According to r2SCAN+rVV10, GeTa4W4S16 (space group C2/m) (no spin) has a theoretical band gap E_g of 0.00 eV.